When zeolite SSZ-24 (SiO2) (P6/mcc) is calculated with r2SCAN, the average Bader volume per Si atom is 2.7 Å³ and the average Bader volume per O atom is 18.6 Å³.
When AlBaSr (I4mm) is calculated with r2SCAN, the shortest Sr–Al bond length is 3.40 Å and the shortest Ba–Al bond length is 3.57 Å.
When Cs3H4In2 (C2/c) is calculated with r2SCAN+rVV10, the cesium 5p occupation number per atom is 6.0, the Cs 5p-band center vs. EF (occupied states) is -10.12 eV, the indium 5s occupation number per atom is 1.3, the In 5s-band center vs. EF (occupied states) is -5.33 eV, the indium 5p occupation number per atom is 2.2 and the In 5p-band center vs. EF (occupied states) is -2.31 eV.
When C20H26CoF8N4O10 (P-1) is calculated with r2SCAN+rVV10, the TCW is -0.49 K.